| Compound | Symmetry | System | Method | Result |
|---|---|---|---|---|
| Ba2HfZrO6 | Fm-3m | -2% biaxial strain in the (001) plane | SevenNet-l3i5 (machine-learned potential) | volume 14.7 Å³ per atom |
| orthorhombic W<sub>4</sub>Ag | Fmmm, orthorhombic | -1.2% biaxial strain in the (001) plane | DFT (PBEsol) | theoretical band gap 0.00 eV |
| SnSiGe2 | R3m | +3% biaxial strain in the (0001) plane | GFN1-xTB (tight binding) | volume 26.4 Å³ per atom |
| monoclinic Al<sub>4</sub>PAsSb<sub>2</sub> | Cm, monoclinic | -1% biaxial strain in the (100) plane | HSE06@PBE | theoretical smallest direct gap 1.112 eV |